DFT results

r2SCAN meta-GGA gives an O atom (bonded to 2 In and 2 Ga; 2.96 Å from the defect) at an O vacancy (charge 0; the missing O was bonded to 2 Ga and 1 Zn; nearest metals Ga at 1.6 Å, Zn at 1.6 Å, Ga at 1.7 Å, Zn at 3.1 Å and In at 3.3 Å) in amorphous InGaZnO₄ (remark: not checked against measurements; a learned potential made the glass; with the core hole its sign may differ) an initial-state O 1s binding energy relative to the average for oxygen in the defect-free film of 0.58 eV and an initial-state contribution to the O 1s binding energy shift, referenced to the same atom with no defect present of 0.05 eV.
r2SCAN meta-GGA predicts that an O atom (bonded to 1 In and 2 Ga; to 2 In and 2 Ga without the defect; 3.02 Å from the defect) at an O vacancy holding one H (charge +1; as H on metal; the missing O was bonded to 2 In and 1 Ga; nearest metals Ga at 1.7 Å, In at 2.2 Å, In at 2.3 Å, Zn at 2.7 Å and Zn at 3.5 Å) in amorphous phase of In-Ga-Zn-O with 4:2:3 cation stoichiometry (remark: not checked against measurements; a learned potential made the glass; without the cell's charged background, about 0.2 eV higher per unit of positive charge; with the core hole its sign may differ) has an initial-state O 1s binding energy relative to the average for oxygen in the defect-free film of 0.29 eV and an initial-state contribution to the O 1s binding energy shift, referenced to the same atom with no defect present of -0.32 eV.